DFT results

Crystal  Symmetry  System  Theory  Remark  Result
Zn₇Ru  Fm3̄m  ε_[001] = +1%, uniaxial  DFT-PBEsol  doubtful  E(ε) − E(0) 0.497 meV/atom
NiPt₆Fe  P4/mmm  +4.5% equibiaxial strain in (001)  EAM (force field)  -  E(ε) − E(0) 35.91 meV/atom; mean in-plane stress σ_∥ (positive = tensile) 8.054 GPa
Sn₃MgPbSe₂Te₃  Amm2  +0.5% equibiaxial strain in (001)  DFT-PBEsol  doubtful  E(ε) − E(0) 0.479 meV/atom
BiAlMg₂O₆  R3  -0.8% equibiaxial strain in (0001)  DFT-PBEsol  -  E(ε) − E(0) 1.636 meV/atom; mean in-plane stress σ_∥ (positive = tensile) -2.812 GPa
SrMg2Hg6  Immm  +2.4% biaxial strain in the (001) plane  DFT-r2SCAN  doubtful  E(ε) − E(0) 4.606 meV/atom
SnAg₄SiS₂Te₄  Cm  ε_[010] = +3.6%, uniaxial  SevenNet-l3i5 (machine-learned potential)  doubtful: it relaxed to a cell whose proportions differ from the given one's by over 8%  E(ε) − E(0) 2.058 meV/atom; uniaxial stress (+ tensile, − compressive) 0.662 GPa
tetragonal tungsten trioxide  P4/ncc  uniaxial [100] strain of +3.6%, laterally clamped  DFT-PBEsol  -  E(ε) − E(0) 18.42 meV/atom; uniaxial stress (+ tensile, − compressive) 12.07 GPa
BaSrNb₄O₁₂ (SBN50)  P2/m  +2.4% biaxial strain in (100), no Poisson relaxation  PET-OMat-S (machine-learned potential)  -  E(ε) − E(0) 12.90 meV/atom; mean in-plane stress σ_∥ (positive = tensile) 5.686 GPa
Fe₄TiMg  F4̄3m  uniaxial [111] strain of +1%, laterally clamped  SevenNet-0 (machine-learned potential)  -  E(ε) − E(0) 0.965 meV/atom; uniaxial stress (+ tensile, − compressive) 2.362 GPa
PbGeSeO6  P312  -1.5% uniaxial strain along [0001]  DFT-PBEsol  -  E(ε) − E(0) 1.087 meV/atom; uniaxial stress (+ tensile, − compressive) -1.800 GPa
AlAu₆La₂  P3̄m1  ε_[0001] = -0.8%, uniaxial  MACE-MPA-0 (machine-learned potential)  -  E(ε) − E(0) 0.199 meV/atom; uniaxial stress (+ tensile, − compressive) -0.366 GPa
Au₂SrBa₃O  C2/m  ε_[010] = -0.5%, uniaxial  MACE-MPA-0 (machine-learned potential)  -  E(ε) − E(0) 0.104 meV/atom; uniaxial stress (+ tensile, − compressive) -0.199 GPa
SiO2  P6222  -2.4% uniaxial strain along [0001]  Vashishta (force field)  -  E(ε) − E(0) 1.436 meV/atom; uniaxial stress (+ tensile, − compressive) -1.418 GPa
Nb₂GeSe₂  R3̄m  ε_[11̄00] = -2.4%, uniaxial  r2SCAN+D3(BJ)  -  E(ε) − E(0) 3.763 meV/atom; uniaxial stress (+ tensile, − compressive) -2.591 GPa
Co₅Ti₃  Cmmm  ε_[001] = +1%, uniaxial  MACE-MPA-0 (machine-learned potential)  -  E(ε) − E(0) 0.659 meV/atom; uniaxial stress (+ tensile, − compressive) 1.716 GPa
Ni₃CoSi₄  R3  +2% equibiaxial strain in (112̄0)  MACE-MPA-0 (machine-learned potential)  -  E(ε) − E(0) 8.269 meV/atom; mean in-plane stress σ_∥ (positive = tensile) 5.861 GPa
K2NiF4-type ZrBa₂O₄  -  uniaxial [001] strain of +3%, laterally clamped  DFT (LDA)  -  E(ε) − E(0) 8.702 meV/atom; uniaxial stress (+ tensile, − compressive) 5.619 GPa
Ni₄ZrHf₂Si₄  Immm  uniaxial [001] strain of +2%, laterally clamped  MACE-MPA-0 (machine-learned potential)  -  E(ε) − E(0) 5.901 meV/atom; uniaxial stress (+ tensile, − compressive) 6.477 GPa
CuAg₃Se₂  R32  -0.5% equibiaxial strain in (112̄0)  r2SCAN+SOC  -  E(ε) − E(0) 0.278 meV/atom; mean in-plane stress σ_∥ (positive = tensile) -0.426 GPa
Cu₄PdSr  P6̄m2  +0.75% equibiaxial strain in (0001)  DFT-PBEsol  -  E(ε) − E(0) 0.442 meV/atom; mean in-plane stress σ_∥ (positive = tensile) 1.181 GPa
polar orthorhombic zirconia  -  under +3% shear between [010] and [100]  PET-MAD-S 1.6 (machine-learned potential)  -  E(ε) − E(0) 3.871 meV/atom; shear stress σ_s 3.622 GPa
Si₂CGe  Cm  +1.5% biaxial strain in (001), no Poisson relaxation  DFT-r2SCAN  doubtful  E(ε) − E(0) 5.906 meV/atom
Nb₃B₄  Immm  -1% equibiaxial strain in (100)  PET-OMat-S (machine-learned potential)  -  E(ε) − E(0) 4.052 meV/atom; mean in-plane stress σ_∥ (positive = tensile) -6.163 GPa
MnNi10  C2/m  +2.4% uniaxial strain along [010]  SevenNet-0 (machine-learned potential)  -  E(ε) − E(0) 2.692 meV/atom; uniaxial stress (+ tensile, − compressive) 3.400 GPa
GeSi₂  P3̄m1  -2.4% equibiaxial strain in (0001)  SevenNet-0 (machine-learned potential)  -  E(ε) − E(0) 11.70 meV/atom; mean in-plane stress σ_∥ (positive = tensile) -3.724 GPa
C₃H₉ClSi  P2₁/m  under +3.6% shear between [001] and [010]  r2SCAN+D3(BJ)  -  E(ε) − E(0) 0.138 meV/atom; shear stress σ_s 0.124 GPa
MoNb₂O₈  Cmm2  uniaxial [010] strain of -3.6%, laterally clamped  WC  -  E(ε) − E(0) 21.59 meV/atom; uniaxial stress (+ tensile, − compressive) -13.73 GPa
Co₂La₂Mg  Cmmm  ε_[001] = +2.4%, uniaxial  SevenNet-l3i5 (machine-learned potential)  doubtful: it relaxed to a cell whose proportions differ from the given one's by over 8%  E(ε) − E(0) 1.726 meV/atom; uniaxial stress (+ tensile, − compressive) 0.984 GPa
Ga₂BaB₂O₇  Cmcm  -4.5% biaxial strain in (001), no Poisson relaxation  DFT-PBEsol  -  E(ε) − E(0) 45.11 meV/atom; mean in-plane stress σ_∥ (positive = tensile) -13.93 GPa
ordered Si₀.₅Ge₀.₃Sn₀.₂  Cm  ε_[001] = -1.5%, uniaxial  DFT-r2SCAN  -  E(ε) − E(0) 2.642 meV/atom; uniaxial stress (+ tensile, − compressive) -2.324 GPa
BaHfSb2O8  C2/m  +0.75% biaxial strain in the (001) plane  DFT-PBEsol  -  E(ε) − E(0) 0.368 meV/atom; mean in-plane stress σ_∥ (positive = tensile) 0.700 GPa
GaZn₃Sr  I4mm  +1.5% equibiaxial strain in (110)  PET-OMAD-S (machine-learned potential)  -  E(ε) − E(0) 2.250 meV/atom; mean in-plane stress σ_∥ (positive = tensile) 1.236 GPa